{"formula": "YCuSi", "sg": "P6₃/mmc", "case": "scandium substitutional on yttrium (ScY), 1 in 8", "xc": "r²SCAN", "DOS near EF (about ±0.4 eV) [states/eV per atom]": 0.411}
{"formula": "CuAlTe₂", "sg": "Pm", "case": "isolated sheet, 3 layers", "xc": "r2SCAN+D3(BJ)+SOC", "energy of cleavage [J/m^2]": 0.35}
{"formula": "Zn2TaN3", "sg": "Cmc21", "case": "(100) surface, 14.6 Å film", "xc": "SCAN+rVV10", "remark": "doubtful: it includes the strain energy of another functional's geometry", "γ_surf [J/m^2]": 1.29}
{"formula": "Co₈Cu", "sg": "I4/mmm", "xc": "BEEF-vdW", "net magnetic moment μ [μ_B/atom]": 1.46}
{"formula": "HfCuZn₄", "sg": "Cmmm", "xc": "r²SCAN", "lattice parameter a [angstrom]": 4.225, "b [angstrom]": 7.322, "length of lattice vector c [angstrom]": 5.760, "ρ_calc [g/cm³]": 9.386, "average nearest-neighbor distance [angstrom]": 2.571, "average distance from Cu to its 14 nearest neighbors [angstrom]": 2.804}
{"formula": "Bi₂Fe₄SO₈", "sg": "Pm", "case": "middle pair", "xc": "r²SCAN", "remark": "not the ground state", "cell spin magnetic moment [Bohr magnetons]": 40, "largest single-site spin moment (m_max) [Bohr magnetons]": 4.075, "pair interaction energy (negative = attractive) [eV]": -0.864}
{"formula": "LaZnSi", "sg": "P6̄m2", "xc": "GAM", "remark": "doubtful: it includes the strain energy of another functional's geometry", "formation enthalpy [eV atom⁻¹]": -0.29}
{"formula": "Sc6FeRu8Sn3", "sg": "Cm", "case": "close pair", "xc": "GGA-PBEsol", "DOS near EF (about ±0.4 eV) [states/eV per atom]": 0.772, "spin polarization near EF [%]": -16.58, "cell spin magnetic moment [Bohr magnetons]": 3.426, "largest single-site spin moment (m_max) [Bohr magnetons]": 1.876}
{"formula": "ScTi₄Ir₅(110) surface", "sg": "P4/mmm", "case": "8.3 Å film", "xc": "r2SCAN+SOC", "theoretical bandgap [eV]": 0.00}
{"formula": "Ca4PbTe5", "sg": "I4/mmm", "xc": "r²SCAN", "formation enthalpy [eV atom⁻¹]": -1.64}
{"formula": "Ag₅Te₂S", "sg": "C2/c", "xc": "GGA-PBEsol", "formation enthalpy [eV atom⁻¹]": 0.03}
{"formula": "NaReF₆", "sg": "Fm3̄m", "case": "molybdenum substitutional on rhenium (MoRe), 1 in 4", "xc": "GGA-PBEsol", "DOS near EF (about ±0.4 eV) [states/eV per atom]": 0.525, "spin polarization near EF [%]": 96.23, "cell spin magnetic moment [Bohr magnetons]": 7, "largest single-site spin moment (m_max) [Bohr magnetons]": 1.098}
{"formula": "NbVMo₃", "sg": "Cmcm", "xc": "GGA-PBEsol", "remark": "without LO-TO splitting", "top zone-centre optical mode [cm-1]": 302}
{"formula": "In₂GaP₂Sb(100) surface", "sg": "I4̄m2", "case": "6.3 Å film", "xc": "r2SCAN+rVV10", "remark": "doubtful", "workfunction [eV]": 4.70}
{"formula": "Ca₂PdAu", "sg": "P4/mmm", "case": "neutral hydrogen at an interstitial site (Hᵢ), 32-atom cell, from the pure elements", "xc": "HSE", "remark": "doubtful: it includes the strain energy of another functional's geometry", "defect formation enthalpy ΔHf [eV]": -0.29}
{"formula": "Hf₃N₄(112̄0) surface", "sg": "R3̄m", "case": "6.8 Å film", "xc": "HSE", "average nearest-neighbor distance [angstrom]": 2.019, "film thickness (nucleus to nucleus) [angstrom]": 5.516, "minimum nearest-neighbour distance [angstrom]": 1.952}
{"formula": "SrGeS₃", "sg": "Pm3̄m", "xc": "LDA", "DOS near EF (about ±0.4 eV) [states/eV per atom]": 0.500}
{"formula": "Ir7In", "sg": "Fm-3m", "case": "neutral Ir vacancy (next to 12 Ir), 32-atom cell, Ir-rich", "xc": "GGA-PBEsol", "defect formation enthalpy ΔHf [eV]": 2.96}
{"formula": "Ti2V3Si4", "sg": "P21/c", "case": "(100) surface, 12.1 Å film", "xc": "HSE", "workfunction [eV]": 4.80}
{"formula": "D022 VAl₃", "sg": "I4/mmm", "case": "manganese substitutional on aluminum (Mn_Al) (site 1 of 2), 3.7% Mn", "xc": "HSE", "spin polarization near EF [%]": -62.28, "cell spin magnetic moment [Bohr magnetons]": 6.425, "largest single-site spin moment (m_max) [Bohr magnetons]": 4.080}
{"formula": "TaRuCoAl", "sg": "F4̄3m", "case": "iridium substitutional on cobalt (IrCo), 1 in 8", "xc": "r²SCAN", "ΔE_sub [eV]": -1.03}
{"formula": "TiAlBrCl₅", "sg": "P1", "xc": "GGA-PBEsol", "formation enthalpy [eV atom⁻¹]": -1.47}
{"formula": "1T-PdSe₂", "sg": "P3̄m1", "case": "isolated sheet, 1 layer", "xc": "r2SCAN+D3(BJ)", "average nearest-neighbor distance [angstrom]": 2.502, "height difference Δz between the highest and lowest atoms [angstrom]": 2.667, "lattice parameter a [angstrom]": 3.666}
{"formula": "Pd₅Sn(101̄0) surface", "sg": "R32", "case": "8.3 Å film", "xc": "r²SCAN", "average nearest-neighbor distance [angstrom]": 2.703, "film thickness (nucleus to nucleus) [angstrom]": 6.872, "minimum nearest-neighbour distance [angstrom]": 2.637}